Simulation summary

compound, system, theory, remark, result
amorphous InGaZnO4 (cooled at 270 K/ps), metal atom (of those within 4 Å) whose 1s level changes most at an O vacancy (charge +2), r2SCAN ΔSCF, not checked against measurements; a learned potential made the glass; most sites include a lasting rearrangement of the glass, scatter (1σ) of the core-level Ga 2p binding-energy shift (over 8 sites where that is Ga) 0.33 eV; scatter (1σ) of the core-level Zn 2p binding-energy shift (over 11 sites where that is Zn) 0.34 eV
dried amorphous SiO2 surface exposing strained Si sites (free OH density 1.4 nm⁻²), "reaction HfCl4 → HfCl3* + Cl* at a full inhibitor layer of aniline (bound by aniline → C6H6N* + H*; 1.4 per nm²), less one molecule per cell,, 10 Pa gas pressure, 1.45 nm² cell", transition-state theory on optB88-vdW//r2SCAN+rVV10, not checked against measurements; one patch of a glass that a learned potential made; the slab has a lower form; with estimated vibrations, "log10 of the net rate per site in s⁻¹, ignoring competing reactions (150 °C) 4.1; log10 of the net rate per site in s⁻¹, ignoring competing reactions (250 °C) 4.1; log10 of the net rate per site in s⁻¹, ignoring competing reactions (350 °C) 4.0"